Computed values

m-phase Hf0.5Zr0.5O2 (P21/c), Al dopant at 6.25% of cation sites, O vacancies at 1.56% (charge-compensating) and 3.12% (uncompensated) of O sites, stress-free, Hf15Zr15Al2O61 SQS supercell, one configuration | HSE06 on r2SCAN+rVV10 geometries (remark: not checked against measurements) | calculated band gap (counting any defect levels): 1.7 eV
wurtzite Al0.83Sc0.17N doped with 12.5% La on the cation sites, stress-free, Al34Sc8La6N48 SQS supercell, one configuration | HSE06 on r2SCAN+rVV10 geometries (remark: this method missed its lab check) | calculated band gap (counting any defect levels): 3.5 eV
tetragonal P42/nmc HfO2 with Be substituting 3.12% of the cation sites and charge-compensating vacancies on 1.56% of the O sites, in-plane cell vectors of the polar phase's (111) plane scaled by +2% biaxial strain, own orientation of lowest energy, one special quasi-random Hf31BeO63 cell | DFT-r2SCAN (remark: not checked against measurements; the tetragonal cell is distorted, and is tetragonal only on average) | calculated band gap (counting any defect levels): 4.9 eV
tetragonal P42/nmc ZrO2 with Ca substituting 3.12% of the cation sites and charge-compensating vacancies on 1.56% of the O sites, in-plane cell vectors of the polar phase's (001) plane scaled by 0% biaxial strain, own orientation of lowest energy, one special quasi-random Zr31CaO63 cell | HSE06 on r2SCAN+rVV10 geometries (remark: not checked against measurements) | calculated band gap (counting any defect levels): 5.5 eV
tetragonal HfO2 in P42/nmc with non-compensating O vacancies at 6.25% of the O sites, supercell of Hf32O60, σij = 0 for all components | DFT-PBEsol (remark: not checked against measurements; the tetragonal cell is distorted, and is tetragonal only on average) | calculated band gap (counting any defect levels): 0.5 eV
a 4-layer stack of InSe in AbbA BccB CbbC AccA stacking, sites lettered from the bottom, anions in capitals | r2SCAN+rVV10 (remark: not checked against measurements) | calculated band gap: 1.2 eV
Hf-doped wurtzite Al0.75Sc0.25N with Hf on 18.8% of cation sites and charge-compensating vacancies on 6.25% of cation sites, stress-free, Al24Sc12Hf9N48 SQS supercell, one configuration | DFT-HSE06 (remark: this method missed its lab check) | calculated band gap (counting any defect levels): 3.1 eV
B-doped AlN in the planar-constrained layered hexagonal phase (8.33% overall cation substitution, dopants only in every other (0001) plane), supercell of Al44B4N48, σij = 0 for all components | DFT-r2SCAN (remark: the same calculation in HSE06 missed its lab check) | calculated band gap (counting any defect levels): 4.1 eV